First-principles data

compound & space group & theory & result \\
\hline
Ta₂V & P3̄m1 & AM05 & electronic DOS in a window of about ±0.2 eV centered on the Fermi energy 1.524 states/eV per atom; Fermi-surface average of vF 3.175 10⁵ m/s \\
Bi₂HgMgLi₂ & P4̄m2 & DFT (PBEsol) & elastic stiffness coefficient c44 18.36 GPa; ν (Hill average) 0.302; longitudinal sound velocity vl (polycrystalline) 2.845 km/s; transverse acoustic velocity vT in polycrystalline form 1.514 km/s; Debye temperature derived from elastic moduli 169.8 K \\
Al₄NbTi₃ & Pm & MACE-MPA-0 (machine-learned potential) & lowest ω_opt(Γ) (< 0 if imaginary) 131.6 cm^-1 \\
PdTa₃ & Pm3̄n & DFT (r2SCAN) & ν (Hill average) 0.312; longitudinal sound velocity vl (polycrystalline) 4.714 km/s; transverse acoustic velocity vT in polycrystalline form 2.463 km/s; Debye temperature derived from elastic moduli 317.4 K \\